Computed values

ZrSiC2 (P63mc) / r2SCAN / ΔHf -0.14 eV per atom
alpha-MoB, under biaxial strain of +1% in the (100) plane / r2SCAN / density of states within about 0.2 eV of the Fermi energy 0.324 states/eV per atom / strain energy Es 4.038 meV/atom / mean in-plane stress (negative in compression) 6.281 GPa
MgCu7S6Se2 (P3m1) / PET-MAD-S 1.6 (machine-learned potential) / frequency of the lowest Γ-point optical mode (negative values denote imaginary frequencies) 22.64 1/cm
Sr4V3O10 (I4/mmm), under biaxial strain of +1% in the (001) plane / PBE / cell length a 3.889 angstrom / lattice constant c 28.01 angstrom / D_calc 5.201 g/cm³ / mean nearest-neighbor separation 2.099 angstrom / shortest O nearest-neighbour distance 1.918 angstrom / maximum distance from O to its first-shell neighbors 1.966 angstrom